SrScPO (Pmc2₁), neutral O self-interstitial (Oᵢ), 32-atom supercell, elemental reference states by r2SCAN+rVV10 => formation energy -2.73 eV
KYIn₂Cl₆ (R3), neutral In vacancy (V_In) (site 2 of 2), 30-atom supercell, elemental reference states by hybrid DFT (HSE06) (remark: doubtful: it includes the strain energy of another functional's geometry) => formation energy 1.15 eV
La₄BiAs₂Se (P2/m), neutral As vacancy (V_As) (site 1 of 2), 32-atom supercell, elemental reference states by DFT-PBEsol => formation energy 3.87 eV
Sc6As3PS2 (C2/m), neutral Sc interstitial, 36-atom cell, from the pure elements by hybrid DFT (HSE06) (remark: doubtful: it includes the strain energy of another functional's geometry) => formation energy 4.84 eV
SrNi₂Ge (P6₃/mmc), neutral Ni-on-Ge antisite defect (Ni_Ge), 32-atom supercell, elemental reference states by r2SCAN+rVV10 => formation energy 1.76 eV
Ta5GaSi2 (I4/mcm), neutral Ga vacancy, 32-atom cell, from the pure elements by DFT-PBEsol => formation energy 4.35 eV
Ge₂Bi₂Te₅ (P1), neutral Te vacancy (V_Te) (site 6 of 10), 36-atom supercell, elemental reference states by optB88-vdW (remark: doubtful: it includes the strain energy of another functional's geometry) => formation energy 1.18 eV
NaPSe₃ (P1̄), neutral Na vacancy (V_Na), 30-atom supercell, elemental reference states by PET-OMAD-S (machine-learned potential) => formation energy 2.54 eV
MgZr₂Mo (P4/mmm), neutral H in an interstitial position (Hᵢ), 32-atom supercell, elemental reference states by r2SCAN+SOC (remark: doubtful: it includes the strain energy of another functional's geometry) => formation energy -0.53 eV
MgScIr₄Ga₂ (P4/mmm), neutral Ga-on-Mg antisite defect (Ga_Mg), 32-atom supercell, elemental reference states by DFT-PBEsol => formation energy -0.45 eV
Ba2Pt3 (C2/c), neutral Pt interstitial, 30-atom cell, Ba-rich by DFT-PBEsol => formation energy 2.66 eV
ordered Hf₀.₂₅Zr₀.₇₅Se₀.₂₅Te₁.₇₅ (Pm), neutral Te vacancy (V_Te) (site 2 of 7), 24-atom supercell, elemental reference states by r2SCAN+D3(BJ) => formation energy 3.36 eV
Ca₂Zn₂As₃ (P1̄), neutral Ca vacancy (V_Ca) (6-fold site), 28-atom supercell, elemental reference states by optB88-vdW (remark: doubtful: it includes the strain energy of another functional's geometry) => formation energy 3.55 eV
Hf₃Se₂Te₄ (P3m1), neutral Hf vacancy (V_Hf) (site 2 of 3), 36-atom supercell, elemental reference states by r2SCAN+D3(BJ) => formation energy 5.07 eV
Ga2AlBAs4 (P-42m), neutral As vacancy, 64-atom cell, from the pure elements by DFT-PBEsol (remark: doubtful) => formation energy 2.44 eV
Mg₃La₃AuIn₂ (P31m), neutral La vacancy (V_La), 27-atom supercell, elemental reference states by optB86b-vdW (remark: doubtful: it includes the strain energy of another functional's geometry) => formation energy 3.02 eV